Computed values

r2SCAN+rVV10 gives HgBeS2 [I-42d] a shear modulus of elasticity of 34 GPa and a tensile modulus of 90 GPa.
r2SCAN+U gives Mn24BrF47 [P1] a shear modulus of elasticity of 25 GPa and a tensile modulus of 68 GPa.
r2SCAN meta-GGA predicts that Mg2CoGa3 [Cmcm] has a shear modulus of elasticity of 46 GPa and a tensile modulus of 117 GPa.
r2SCAN+rVV10 predicts that Y3Zr2Sb3 [P63/mcm] has a shear modulus of elasticity of 53 GPa and a tensile modulus of 132 GPa.
r2SCAN+rVV10 predicts that Sc4C2I5 [C2/m] has a shear modulus of elasticity of 22 GPa and a tensile modulus of 53 GPa.
r2SCAN+rVV10 predicts that Ag2ZnGeTe3S [Cm] has a shear modulus of elasticity of 16 GPa and a tensile modulus of 43 GPa.
r2SCAN+rVV10 predicts that CeRuSn [C2/m] has a shear modulus of elasticity of 45 GPa and a tensile modulus of 117 GPa.
r2SCAN+rVV10 gives C5H9O2N [P21/c] a shear modulus of elasticity of 10 GPa and a tensile modulus of 26 GPa.
r2SCAN meta-GGA gives Zr3Al3C [Fd-3m] a shear modulus of elasticity of 84 GPa and a tensile modulus of 209 GPa.
r2SCAN meta-GGA gives In2O3 [Pbcn] a shear modulus of elasticity of 75 GPa and a tensile modulus of 198 GPa. In the lab, In2O3 (phase not stated) shows a Young's modulus of 160.03 GPa (film, 298 K, crystallised by plasma bombardment at -800 V bias, on glass, 30 nm indentation depth, nanoindentation).
r2SCAN meta-GGA predicts that LaIrGe3 [I4mm] has a shear modulus of elasticity of 55 GPa and a tensile modulus of 142 GPa.
r2SCAN meta-GGA predicts that Ba4ZnO [Cmcm] has a shear modulus of elasticity of 6 GPa and a tensile modulus of 15 GPa.
r2SCAN+rVV10 predicts that K3SeI [Pnma] has a shear modulus of elasticity of 4 GPa and a tensile modulus of 12 GPa.
r2SCAN meta-GGA predicts that CaHPO4 [P1] has a shear modulus of elasticity of 43 GPa and a tensile modulus of 109 GPa.
r2SCAN meta-GGA predicts that CaMgO2 [Pnma] has a shear modulus of elasticity of 77 GPa and a tensile modulus of 193 GPa.
r2SCAN+rVV10 predicts that Ti5In2Al [I4/mcm] has a shear modulus of elasticity of 64 GPa and a tensile modulus of 161 GPa.
r2SCAN meta-GGA predicts that CaCu5-type YCu5 has a shear modulus of elasticity of 49 GPa and a tensile modulus of 130 GPa.
r2SCAN+rVV10 predicts that CuCdIn4 [P4/mcc] has a shear modulus of elasticity of 20 GPa and a tensile modulus of 53 GPa.
r2SCAN+rVV10 predicts that eta-carbide-type Ti3Zn3O has a shear modulus of elasticity of 99 GPa and a tensile modulus of 245 GPa.
r2SCAN meta-GGA gives Ca6Sn2O [Fm-3m] a shear modulus of elasticity of 39 GPa and a tensile modulus of 91 GPa.
r2SCAN meta-GGA predicts that MgO [F-43m] has a shear modulus of elasticity of 51 GPa and a tensile modulus of 134 GPa. In experiments on MgO (cubic, Fm-3m), the Young's modulus is 320 GPa. In experiments on MgO (periclase (rocksalt), Fm-3m), the shear modulus is 130.2 GPa (298 K, adiabatic).
r2SCAN+rVV10 gives Dy3S2Cl5 [Pnma] a shear modulus of elasticity of 24 GPa and a tensile modulus of 63 GPa.
r2SCAN+rVV10 gives AgCd2InSe4 [I-42m] a shear modulus of elasticity of 13 GPa and a tensile modulus of 37 GPa.
r2SCAN meta-GGA predicts that LaMg3Rh [P2_1/m] has a shear modulus of elasticity of 20 GPa and a tensile modulus of 52 GPa.